{"formula": "C20H20CuN10O8", "sg": "P-1, triclinic", "xc": "r²SCAN+rVV10", "nearest-neighbour C–C distance [angstrom]": 1.36, "dNN(Cu–N) [angstrom]": 1.94}
{"formula": "GaCu3Zr2", "sg": "Fmmm, orthorhombic", "xc": "r²SCAN", "nearest-neighbour Cu–Cu distance [angstrom]": 2.46, "dNN(Cu–Ga) [angstrom]": 2.46, "dNN(Zr–Cu) [angstrom]": 2.86}
{"formula": "Sr3Ga3Al", "sg": "C2/m", "xc": "r²SCAN", "nearest-neighbour Ga–Ga distance [angstrom]": 2.57, "dNN(Ga–Al) [angstrom]": 2.69, "dNN(Sr–Ga) [angstrom]": 3.25}
{"formula": "Ag6InSb", "sg": "Pmm2", "xc": "r²SCAN", "nearest-neighbour Ag–Ag distance [angstrom]": 2.93, "dNN(Ag–In) [angstrom]": 2.94, "dNN(Ag–Sb) [angstrom]": 2.98}
{"formula": "In4Pd2Ir", "sg": "I4/mmm, tetragonal", "xc": "r²SCAN", "dNN(Ir–In) [angstrom]": 2.79, "dNN(Pd–In) [angstrom]": 2.79}
{"formula": "PaY3Na3Se8", "sg": "R-3m, rhombohedral", "xc": "r²SCAN+rVV10", "dNN(Y–Se) [angstrom]": 2.86, "dNN(Pa–Se) [angstrom]": 2.87, "dNN(Na–Se) [angstrom]": 3.00}
{"formula": "Ba3In2Sn2", "sg": "C2/m", "xc": "r²SCAN", "dNN(In–Sn) [angstrom]": 2.88, "dNN(Ba–In) [angstrom]": 3.58, "dNN(Ba–Sn) [angstrom]": 3.58}
{"formula": "NaSrNb2O6F", "sg": "I-4m2", "xc": "r²SCAN", "dNN(Nb–O) [angstrom]": 1.77, "dNN(Na–O) [angstrom]": 2.32, "dNN(Nb–F) [angstrom]": 2.40, "dNN(Sr–O) [angstrom]": 2.69}